First-principles data

Formula; Symmetry; Functional; Density of states within about 0.4 eV of the Fermi energy [states/eV per atom]; Spin polarization ratio near the Fermi energy [%]; Largest local spin magnetic moment μ_spin [Bohr magnetons]
cubic MnRuRhSi; F-43m, No. 216; r2SCAN; 0.450; 90.05; 3.588